| Formula | Symmetry | Case | Method | Remark | Result |
|---|---|---|---|---|---|
| amorphous In-Ga-Zn-O (In:Ga:Zn = 5:1:6) | - | O atom (bonded to 2 In and 2 Zn; 3.59 Å from the defect) at an O vacancy (charge +2; the missing O was bonded to 2 In and 2 Zn; nearest metals Zn at 2.0 Å, Zn at 2.4 Å, In at 2.4 Å, In at 2.7 Å and Zn at 3.0 Å) | r2SCAN | such values missed their lab check; a learned potential made the glass | ¹⁷O C_Q 2.47 MHz; asymmetry ηQ of the quadrupole coupling tensor 0.43 |
| O vacancy near the interface of orthorhombic Hf0.5Zr0.5O2(100) on amorphous SiO2 | - | within a-SiO2, 4.6 Å beyond interface 2, first shell of 2 Si | HSE06 | one site in one model; not converged with the cell's size; this method missed its lab check | ε(+2/0) − E_VBM (orthorhombic Hf0.5Zr0.5O2) 2.17 eV; transition level below conduction band of orthorhombic Hf0.5Zr0.5O2 (+2/0) 3.40 eV; +2/0 trap level above the valence band edge of amorphous SiO2 2.73 eV; depth of the (+2/0) defect level below the conduction band edge of amorphous SiO2 4.74 eV |
| free-standing rutile (P42/mnm) SnO2(101) slab with 6 cation layers | - | 1 O replaced by 2 Cl apiece on each surface per 27 Å² cell | r2SCAN+rVV10 | not checked against measurements | mean Cl–cation distance for Cl atoms bonded to 1 cation at the surface 2.37 Å; average Bader charge of surface Cl bonded to 1 cation -0.55 e; average bond length d_avg of surface Cl coordinated to 2 metal atoms 2.51 Å; average Bader charge of 2-fold coordinated surface Cl -0.52 e; average bond length d_avg of surface O coordinated to 2 metal atoms 1.95 Å; average Bader charge of 2-fold coordinated surface O -1.21 e |
| OH-terminated amorphous SiO2 (4.1 OH nm⁻²) | - | HfCl4 adsorbed on a full inhibitor layer of butanoic acid (bound by nPrCOOH + OH* → C4H7O2* + H2O; 3.4 per nm²), less one molecule per cell,, cell footprint 1.45 nm² | transition-state theory on rev-vdW-DF2//r2SCAN+rVV10 | not checked against measurements; one patch of a glass that a learned potential made; the slab has a lower form; with estimated vibrations | Arrhenius parameter Ea of molecular desorption at 250 °C 1.58 eV; log10 k_des (k_des in s⁻¹) for desorption of the intact molecule at 150 °C -0.9; log10 k_des (k_des in s⁻¹) for desorption of the intact molecule at 250 °C 2.7; log10 k_des (k_des in s⁻¹) for desorption of the intact molecule at 350 °C 5.2 |
| Ga2O3 with an amorphous structure | - | O atom (bonded to 3 Ga at 1.81 to 1.93 Å), undefected host, quenched structure no. 4 | r2SCAN with semicore states | such values missed their lab check; a learned potential made the glass | ¹⁷O C_Q 6.33 MHz |
| AlH(Me-amd) adsorbed on Al-terminated θ-CuAl2(001) | - | Me-amd: N,N'-dimethylacetamidinate | rev-vdW-DF2 | - | intra-adsorbate C–C bond length 1.52 Å; Al-H bond length of the adsorbed species 1.61 Å |
| ZrIr | Cmcm | - | PBEsol | - | lattice parameter along the a axis 3.3939 Å; length of lattice vector b 19.533 Å; length of lattice vector c 4.3212 Å |
| amorphous InZnO_x (In/Zn = 1/3) | - | Zn atom (bonded to 4 O at 1.91 to 2.19 Å), undefected host, quenched structure no. 4 | HSE06 on r2SCAN geometries | such values missed their lab check; a learned potential made the glass | ⁶⁷Zn quadrupolar coupling constant C_Q -27.9 MHz |
| O on N's site in a stack of amorphous HfO2 between TaN(001) electrodes with 4.8 more O per nm² | - | 0.9 Å from the electrode's outer plane at interface 1, at a site bonded to 1 Hf + 5 Ta, 8.0×10¹³ per cm² | LAK | one site in one model; not checked against measurements | formation energy at the metal gate Fermi level, chemical potentials from O2 and N2 molecules -1.86 eV |
| the gas-phase dissociation TeMe(SH) → TeMe + SH | - | - | CCSD(T)//ωB97X-D3(BJ) | not checked against measurements | bond cleavage energy at 0 K 2.16 eV |
| Si | Fd-3m | cleavage fracture on a (111) plane decorated with Zn_Si substitutional defects, Zn coverage 1.95 atoms nm⁻² or 1 per 4 primitive 1×1 cells, no net cell charge, cleavage through a 2.36 Å interlayer gap | PBEsol on rescaled r2SCAN geometries | not checked against measurements | change in unrelaxed cleavage energy per Zn atom with respect to the pristine crystal -1.08 eV; ideal cleavage strength (rigid separation, estimated at the opening where the r2SCAN stress peaks) 19.7 GPa; relative change in cohesive strength vs. the pure crystal (estimated at the r2SCAN peak-stress separation) -7.8 % |
| Si22C22O33H66 supercell representing low-k OSG (SiCOH) with one terminal methyl per Si | - | reaction Si-O + HBr → Si-Br + H-O of one molecule with one Si-O bond, at one 1.65 Å bond picked for a low product, with the attacked Si bonded to 3 O and 1 C, and the leaving O to 2 Si at an angle of 128° to the bond, at the transition state | r2SCAN+rVV10 | the glass is a bond-switching model | Bader charge on the attacked Si atom 2.95 e; Bader charge q(O) of the leaving atom -1.48 e; Bader charge on the Br atom of the molecule -0.65 e; AIM charge on the hydrogen atom being transferred 0.63 e |
| substrate-free HfO2 film with a thickness of 8 cation layers, cut parallel to the (101) plane of the polar Pca21 crystal | - | c-axis polarization, substitution of 2 F for one O on both sides of the slab (3 per side, cell area 36 Å²) | r2SCAN+rVV10 | not checked against measurements; it may have no barrier to the lower form; only metastable | relaxation of the metal-layer spacing d_7,8 compared with the bulk crystal (first layer on the positive side of the polarization) 1.4 % |
| initially bare CoSi2(111), ending in a Si-Co-Si trilayer, after adsorbing 8.2 F per nm² | - | simulation cell with a 1.10 nm² cross-section parallel to the surface | r2SCAN+rVV10 | - | mean net atomic charge (Bader) before modification, surface Si that gains 1 added F neighbors 0.41 e; ⟨q_Bader⟩ after modification, surface Si coordinated by 1 added F 1.17 e; average initial length of the Si–Co back bonds left unbroken by the modification, for surface Si atoms that bond to 1 added F 2.264 Å; mean d(Si–Co) of intact back bonds, post-modification, surface Si with 1 added F 2.389 Å |
| amorphous Si3N4 with 4.3 NH2 and 4.3 NH per nm² | - | reaction [C2H2N3]* + HfCl4 → Cl* + [C2H2N3]HfCl3 at a full inhibitor layer of 1,2,4-triazole (bound by triazole + NH2* → C2H2N3* + NH3; 3.4 per nm²), less one molecule per cell,, 1.16 nm² cell, gas at 10 Pa | transition-state theory on HSE06-D3(BJ)//r2SCAN+rVV10 | not checked against measurements; from a constrained structure, not a true saddle; its edge-sharing tetrahedra may be unusually reactive; one patch of a glass that a learned potential made; the slab has a lower form; with estimated vibrations | common logarithm of the net per-site reaction rate in s⁻¹ at 150 °C, competition from other reactions ignored -12.7; common logarithm of the net per-site reaction rate in s⁻¹ at 250 °C, competition from other reactions ignored -7.8; common logarithm of the net per-site reaction rate in s⁻¹ at 350 °C, competition from other reactions ignored -4.4 |
| gaseous CoCp(C2H4) | - | name: (cyclopentadienyl)(ethylene)cobalt | binary-encounter-Bethe (BEB) theory on Hartree-Fock orbitals with an ωB97M-V threshold | not checked against measurements; Hartree-Fock's electronic state may differ from DFT's | electron-impact TICS at 50 eV 17.5 Å²; electron-impact TICS at 70 eV 18.6 Å²; electron-impact TICS at 100 eV 18.3 Å²; electron-impact TICS at 200 eV 14.9 Å²; electron-impact TICS at 500 eV 9.06 Å²; electron-impact TICS at 1000 eV 5.59 Å² |
| BH2Cl* on Mo(321) | - | - | detailed balance with unit sticking on RPBE//rev-vdW-DF2 | the same calculation in rev-vdW-DF2 missed its lab check on binding energies; some starts fell apart, so it may be short-lived | log10 of the desorption rate constant in s⁻¹ at 200 °C -3.7; log10 of the desorption rate constant in s⁻¹ at 300 °C -0.1; log10 of the desorption rate constant in s⁻¹ at 400 °C 2.4 |
| an isolated pair of neutral Mn and I atoms | - | lowest electronic state found, head-on collision, by centre-of-mass energy | scalar-relativistic MP2 | not checked against measurements | internuclear separation at closest approach for E = 30 eV 1.419 Å; internuclear separation at closest approach for E = 100 eV 1.126 Å; internuclear separation at closest approach for E = 300 eV 0.871 Å; internuclear separation at closest approach for E = 1000 eV 0.620 Å |
| amorphous In-Ga-Zn-O (In:Ga:Zn = 1:2:1) | - | mean spectrum of 8 random O atoms, melt-quench model no. 4, without defects, 1 eV smearing, energy calibration from the experimental ZnO peak position | r2SCAN with a full core hole | not checked against measurements; a learned potential made the glass | peak photoabsorption cross section in the single-peaked O K-edge spectrum 1.06 Mb |
| removal of one chlorine atom from an isolated Hf(GeH3)Cl3 molecule to leave Hf(GeH3)Cl2 | - | - | B2GP-PLYP-D3(BJ)//ωB97X-D3(BJ) | not checked against measurements | bond cleavage energy at 0 K 5.46 eV |
| bare a-Al2O3 | - | ligand transfer O* + NbF5 → O-NbF4* + F*, which hands F to a top Al atom (originally bonded to 3 O), simulation cell with a 1.11 nm² cross-section parallel to the surface | r2SCAN+rVV10 | not checked against measurements; one patch of a glass that a learned potential made | ΔE_rxn (separated reactants → product) -2.68 eV; best-site reaction energy, ΔEr, with the separated reactants as the zero of energy -3.33 eV |
| the gas-phase dissociative electron attachment e⁻ + Zn(nPr) → Zn + nPr⁻ | - | - | CCSD(T)//ωB97X-D3(BJ) | not checked against measurements | 0 K thermochemical threshold energy 0.60 eV |
| gas-phase reaction Al(CH3CH(CH2)CH3)2(hfac) → Al(CH3CH(CH2)CH3)2 + hfac | - | hfac: hexafluoroacetylacetonate | PBE0-D3(BJ) | not checked against measurements | enthalpy of reaction at 298 K 565.8 kJ/mol; molar reaction entropy at 298 K, 1 bar 231 J/(mol K) |
| isolated neutral Se–Sb diatomic system | - | collision: head-on, energy: CM frame, electronic state: lowest found | scalar-relativistic ωB97M-V | not checked against measurements | internuclear separation at closest approach for E = 1000 eV 0.669 Å; internuclear separation at closest approach for E = 3000 eV 0.4722 Å |